First-principles data

Within MACE-MPA-0 (machine-learned potential), AlIn$_{2}$Cu$_{3}$O$_{6}$ in C2/m is found to have a formation enthalpy of -1.5 eV/atom.

ZrHfO$_{4}$ in Pban was studied in DFT (LDA) (remark: doubtful: it includes the strain energy of another functional's geometry), where its formation enthalpy equals -3.8 eV/atom.

SnCdPbTeSe$_{2}$ in Cm was studied in PET-OMat-S (machine-learned potential), where its formation enthalpy equals -0.4 eV/atom.

Within PBE+D3(BJ), a 2D sheet of PbO-type FeTe (1 layer) is found to have a formation enthalpy of 0.1 eV/atom.

ZnMgO$_{2}$ in C2/m was studied in RPBE+D3 (remark: doubtful: it includes the strain energy of another functional's geometry), where its formation enthalpy equals -2.0 eV/atom.

Mo$_{3}$W$_{2}$CoTa$_{3}$ in R3 was studied in DFT-PBEsol (remark: doubtful: it includes the strain energy of another functional's geometry), where its formation enthalpy equals 0.0 eV/atom.

Within DFT (LDA), HfZr3Se8 in C222 is found to have a formation enthalpy of -1.2 eV/atom.

Within SevenNet-0+D3(BJ) (machine-learned potential), SnGe$_{3}$Si$_{2}$N$_{8}$ in Pm is found to have a formation enthalpy of -0.4 eV/atom.

Within vdW-DF-cx, ZrSi$_{2}$N$_{4}$ in Cc (remark: doubtful: it includes the strain energy of another functional's geometry) is found to have a formation enthalpy of -1.4 eV/atom.

Within DFT-PBE, GaAuTe$_{2}$ in R3m is found to have a formation enthalpy of -0.2 eV/atom.

Within DFT-PBE, Na3LiBrCl3 in R3m is found to have a formation enthalpy of -1.7 eV/atom.

Within PET-MAD-S 1.6 (machine-learned potential), Sb$_{2}$SeTe$_{2}$ in R3m (remark: doubtful: it includes the strain energy of another functional's geometry) is found to have a formation enthalpy of -0.2 eV/atom.